According to DFT-r2SCAN, trigonal Zr6In4C3H2 [P-3m1] has a magnetic moment per atom of 0.00 μ_B/atom.
According to DFT-r2SCAN, hexagonal RbNa2CaPd6B2 [P6/mmm] has a mass per unit volume of 6.27 g/cm3, an E_hull (compound itself excluded from the hull) of 50 meV per atom, an energy of cohesion of 3.86 eV atom⁻¹ and a density of states at the Fermi level of 0.19 per eV per atom.
According to DFT-r2SCAN, monoclinic Hf2O3S [P21/c] has an incompressibility of 155 GPa.
At the DFT-r2SCAN level, layered lithium niobite shows an incompressibility of 169 GPa.
According to DFT-HSE06, monoclinic LaIn7Ga16N24 [Pm] has a V/N of 12.8 A^3/atom.
At the r²SCAN+U level, orthorhombic RhMoO4 [Cmmm] shows a mass per unit volume of 6.70 g/cm3, an E_hull (compound itself excluded from the hull) of -12 meV per atom and a density of states at the Fermi level of 0.15 per eV per atom.
At the DFT-HSE06 level, GdGe39PSe8S31 [P1] shows a calculated band gap of 1.31 eV.
At the DFT-r2SCAN level, rhombohedral Zr2TiPb2C2 [R-3m] shows a formation enthalpy of -0.62 eV atom⁻¹.